Calculated properties

[optB88-vdW//r2SCAN+rVV10] bare NiAl(110), reaction HfCl4 → HfCl3* + Cl* at a full inhibitor layer of aniline (bound by aniline → C6H6N* + ½ H2; 4.3 per nm²), less one molecule per cell,, 0.92 nm² cell (remark: not checked against measurements): energy of the adsorbed products relative to the separated reactants = -0.57 eV
[r2SCAN+rVV10] polar orthorhombic (Pca21) ZrO2 with Cr on 12.5% of the cation sites and compensating vacancies on 3.12% of the O sites, stress-free, one quasi-random Zr28Cr4O62 cell: effective coordination number of Cr = 5.8, average bond distance of Cr to its bonded neighbors = 2.012 Å, effective coordination number of Zr = 6.5, average bond distance of Zr to its bonded neighbors = 2.133 Å, effective coordination number of O = 3.3, average bond distance of O to its bonded neighbors = 2.117 Å
[HSE06] (Mg, Zr)-codoped w-GaN with Mg on 8.33% and Zr on 8.33% of cation sites, fully relaxed, single Ga40Mg4Zr4N48 SQS (remark: not checked against measurements): low-frequency dielectric constant for E ⊥ c, clamped cell = 9.85, ε_∥(0) for E ∥ c at fixed strain = 12.12
[transition-state theory on r2SCAN+rVV10] OSG (SiCOH) with two methyl groups per three Si atoms (modeled as Si27C18O45H54), one HF molecule, closest guest–host pair H···H at 1.87 Å, in one cell's bottleneck centred 2.19 Å from the nearest atom of the glass without the guest (remark: not checked against measurements; the glass is a bond-switching model; may hold only below about 10^3 Pa; a lower path may be missing; uncertain by an order of magnitude or more; a real film may be far more permeable): log₁₀ gas permeability in mol·m/(m²·s·Pa), that cell, dilute limit, 25 °C = -10.0
[LDA] Sn-substituted rutile TiO2 (1 Sn_Ti per 8-f.u. cell), (110) film biaxially strained by 0%, space group C2/m, indexed on the ideal rutile cell with a ≤ b (remark: not checked against measurements): a = 4.577 Å, b = 4.577 Å, c-axis lattice constant = 2.953 Å, volume per f.u. = 30.93 Å^3
[PBE0-D3(BJ)/SMD//B3LYP-D4] the aqueous oxidation of the Si-Ge bond of Si(OSiH3)(GeH3)2-GeH3 (a cluster model of SiGe under its native oxide) by HO2⁻, 3 further explicit waters, etchant at 1 mol/L, multistep oxidation (remark: this method missed its lab check): ΔG of the reactant complex vs. separated reactants (25 °C) = 25.1 kJ/mol, ΔG(separated reactants → intermediate adduct) at 25 °C = 8.2 kJ/mol, Gibbs energy at 25 °C of the 2nd TS (forming bond Ge–O, breaking bonds Si–Ge and O–O, one hydrogen transfer) minus that of the separated reactants = 13.1 kJ/mol, relative free energy of the product complex (PC) at 25 °C, with the sum of the isolated reactants set to zero = -427.8 kJ/mol
[rev-vdW-DF2] the reaction cyclo[C(CH2CH3)(SiCl3)CHCHCHCH]* → (EtCp)* + SiCl3* on Si-terminated IrSi(011) (axes b < a < c) (remark: not checked against measurements): ΔE_rxn (species adsorbed separately) = -0.93 eV
[optB88-vdW//rev-vdW-DF2] SiH3N(C(CH3)(NCH3))(CH3)* on Ru(10-15) (remark: the same calculation in rev-vdW-DF2 missed its lab check): surface binding energy of the adsorbate, E_b (negative if bound) = -4.36 eV, energy of formation from CH4(g), NH3(g), SiH4(g) and H2(g) = -0.18 eV